First-principles data

| Formula | Space group | Method | Calculated lowest direct bandgap [eV] | Calculated band gap with SOC [eV] |
|---|---|---|---|---|
| V4SrO9 | P4/n, tetragonal | HSE06 | 3.97 | 3.96 |
| AgSrSF | P4/nmm, tetragonal | HSE06 | 2.37 | 2.36 |